Simulation summary

Compound	Space group	Case	Functional	Result
6R-TaS2	R3m	Cu substituting for Ta (site 1 of 2), 1 in 8	HSE06	DOS within ~0.4 eV of EF 0.365 states/eV per atom
Ti5MoC4Si2	P3m1	-	r2SCAN	DOS within ~0.4 eV of EF 0.299 states/eV per atom
In3AsSb2	C2/m, #12	P_Sb (next to 5 In and 1 Sb), 1 in 8	optPBE-vdW	DOS within ~0.4 eV of EF 0.417 states/eV per atom
Pd13Cu3	Amm2	-	HISS	DOS within ~0.4 eV of EF 0.708 states/eV per atom
Ba8Pt2Pd3	C2/m	-	r²SCAN+SOC	DOS within ~0.4 eV of EF 0.523 states/eV per atom
BaLaTe2	P63/mmc, #194	neutral V_Te, 32-atom cell	PBEsol	DOS within ~0.4 eV of EF 0.599 states/eV per atom
Ti8Co3Ag	P4/mmm, #123	-	PBEsol	DOS within ~0.4 eV of EF 0.884 states/eV per atom; spin polarisation of the electronic states near the Fermi level 0.57 %; maximum local spin moment 0.377 Bohr magnetons
Ta13Cr3	Amm2	-	PBEsol	DOS within ~0.4 eV of EF 1.181 states/eV per atom